optB86b-vdW gives a neutral missing arsenic atom (4-fold site) in Y₂Ni₄ZnAs₃ (P4̄m2) (calculated in a cell of 30 atoms) a near-Fermi-level density of states (DOS, window half-width ≈ 0.4 eV) of 0.637 states/eV per atom.